DFT results

ScTiNi2 [P4/mmm] by GGA-PBEsol => density of electronic states g(E) within roughly 0.2 eV on either side of the Fermi level 1.024 states/eV per atom, average band velocity magnitude at E_F 3.212 10⁵ m/s
Ti2GaN MAX phase, +1.6% axial strain along [1-100] at fixed cross-section by GGA-PBEsol => density of electronic states g(E) within roughly 0.2 eV on either side of the Fermi level 0.429 states/eV per atom, elastic strain energy 3.134 meV/atom, uniaxial tensile stress (negative in compression) 4.836 GPa
V2CoAl [Immm] by GGA-PBEsol => density of electronic states g(E) within roughly 0.2 eV on either side of the Fermi level 0.623 states/eV per atom, average band velocity magnitude at E_F 2.940 10⁵ m/s
Na2CuSnCl6 [R3], at 2 GPa by GGA-PBEsol => density of electronic states g(E) within roughly 0.2 eV on either side of the Fermi level 0.187 states/eV per atom
Mn4NiAl5 [P4/mmm] by HLE17 => density of electronic states g(E) within roughly 0.2 eV on either side of the Fermi level 0.556 states/eV per atom, spin polarization around the Fermi energy -38.29 %, maximum atom-resolved spin moment 3.282 μB
B2 NiTi by TPSS => density of electronic states g(E) within roughly 0.2 eV on either side of the Fermi level 1.380 states/eV per atom, average band velocity magnitude at E_F 3.431 10⁵ m/s
anti-CdCl2-type Y2C by revTPSS => density of electronic states g(E) within roughly 0.2 eV on either side of the Fermi level 0.910 states/eV per atom, average band velocity magnitude at E_F 2.069 10⁵ m/s
NbMoS4 [R3m] by r2SCAN+D3(BJ) => density of electronic states g(E) within roughly 0.2 eV on either side of the Fermi level 0.440 states/eV per atom